Computed values

At the a hydrogen-like model (on r2SCAN's band mass) level, Ag_i in Cu2CdSnSe2S2 in C2 (remark: a hydrogen-like estimate) shows a defect's donor level, below the conduction-band bottom of 0.01 eV and a defect's deepest level, from the nearer band edge of 0.01 eV.
According to HSE06 hybrid DFT, Cs12FeIr3F28 in Immm has a density of 4.81 g/cm³ and an energy above competing phases of 3 meV/atom.
At the r2SCAN+D4 level, HfTeSe4 in Cmc21 shows a net magnetic moment of 0.00 μB per atom.
At the r2SCAN meta-GGA level, SnB2O3F2 in P31m shows a net magnetic moment of 0.00 μB per atom.
At the r2SCAN meta-GGA level, SnGeTe3 in P-31m shows a density of 5.71 g/cm³, an energy above competing phases of -21 meV/atom, a cohesive energy of 2.95 eV/atom and a states at Fermi level of 0.47 per eV per atom.
According to a hydrogen-like model (on r2SCAN's band mass), Al_i in 10H-silicon carbide in P3m1 (remark: a hydrogen-like estimate) has a defect's donor level, below the conduction-band bottom of 0.07 eV.
At the HSE06 hybrid DFT level, In3AsSe6 in P-1 shows a calculated band gap of 1.42 eV.
According to the study of a defect (r2SCAN, against HSE06's band edges, with one trapped carrier's self-interaction removed), Sc_Sn in Al2SnO5 in Cmcm has a defect's formation energy in mid-gap, under the growth that favours it of 0.31 eV.
At the the study of adsorption in HSE06+D4 (starting from r2SCAN+U's structures) level, the (10-10) surface of wurtzite ZnO in P63mc shows an adsorption energy of CO by HSE06+D4 of -0.49 eV.
According to r2SCAN+U, CoTeO4 in P21/c has a volume of 11.2 Å³ per atom.
At the r2SCAN meta-GGA level, MgNi3C in Pm-3m shows a density of 6.51 g/cm³, an energy above competing phases of 53 meV/atom, a cohesive energy of 4.77 eV/atom and a states at Fermi level of 0.96 per eV per atom.
At the r2SCAN+rVV10 level, SrGa2O(BO3)2 in R-3c shows a formation energy of -2.55 eV per atom.